DFT results

Formula & System & Method & Remark & Arithmetic mean of the unsigned ⁷¹Ga quadrupole couplings C_Q (eQV_zz/h) at 9 such gallium sites [MHz] & Smallest magnitude of the ⁷¹Ga quadrupole coupling constant C_Q over 9 sites where the metal is Ga [MHz] & Maximum magnitude of C_Q(⁷¹Ga) over 9 such Ga sites [MHz] & ⁷¹Ga NMR C_Q magnitude spread (1σ, 9 sites where that atom is Ga) [MHz] & Average absolute ⁷¹Ga C_Q of the 6 Ga sites with 3 O bonds and 1 H bonds [MHz] & Average absolute ⁷¹Ga C_Q of the 3 Ga sites with 4 O bonds and 1 H bonds [MHz] \\
\hline
indium gallium oxide (amorphous, 3 In per 1 Ga) & nearest metal to an H on metal at an O vacancy holding two H (charge 0) & HSE06 on r2SCAN geometries & such values missed their lab check; a learned potential made the glass & 22.0 & 12.5 & 35.0 & 8.3 & 20.3 & 25.3 \\